DFT results

Na2Ga2Te3Se (C2) by r²SCAN+rVV10 → mean Bader atomic volume of sodium 11.1 Å^3, mean Bader atomic volume of gallium 16.8 Å^3, mean Bader atomic volume of tellurium 50.2 Å^3, mean Bader atomic volume of selenium 40.7 Å^3
monoclinic Na2ZnSi2S6 (No. 9) by DFT (r2SCAN) → DOS effective mass m_d* of the conduction band 1.6 mₑ, effective density of states in the conduction band at 300 K 5.1e+19 per cm³, energy difference between the first and second conduction bands 0.11 eV, hole effective mass m_h* 2.7 mₑ, effective hole mass for density of states calculations 2.5 mₑ, valence band effective density of states N_v at 300 K 9.7e+19 per cm³
trigonal Pt3Sb2 (No. 164) by DFT (r2SCAN) → Pt 5d electron count per atom (filled states) 9.1, barycentre of the filled part of the Pt 5d band referenced to the Fermi energy -3.59 eV, Sb 5s electron count per atom (filled states) 1.7, barycentre of the filled part of the Sb 5s band referenced to the Fermi energy -10.04 eV, Sb 5p electron count per atom (filled states) 3.1, barycentre of the filled part of the Sb 5p band referenced to the Fermi energy -4.65 eV
monoclinic ordered PdSn0.75Ge0.25 (No. 6) by DFT (r2SCAN) → mean Bader atomic volume of palladium 18.7 Å^3, mean Bader atomic volume of tin 19.3 Å^3, mean Bader atomic volume of germanium 16.6 Å^3
cubic La3Au3Bi4 (No. 220) by r²SCAN+rVV10 → average Bader charge of La 1.60 e, average Bader charge of Au -1.04 e, average Bader charge of Bi -0.41 e
rhombohedral ordered Ba0.5Ca0.5InCl3 (No. 146) by r²SCAN+rVV10 → mean Bader atomic volume of barium 28.0 Å^3, mean Bader atomic volume of calcium 13.5 Å^3, mean Bader atomic volume of indium 32.7 Å^3, mean Bader atomic volume of chlorine 33.4 Å^3
tetragonal BaCuTeF (No. 129) by DFT (r2SCAN) → Ba–F nearest-neighbor distance 2.66 Å, Cu–Te nearest-neighbor distance 2.67 Å
monoclinic BiAlSe2 (No. 15) by r²SCAN+rVV10 → average interband ε₂ between 800 and 2500 nm 0.93